[HSE] LaYRu2Si2 (P4mm), Y-site Zr (Zr_Y), on 1 of 4 sublattice sites: mean density of states in a window of roughly ±0.4 eV centred on EF = 0.469 states/eV per atom